According to DFT-r2SCAN, OsIr (R-3m) (slab: large) has a difference in adsorption energies (N minus O) at the r²SCAN level of -0.88 eV.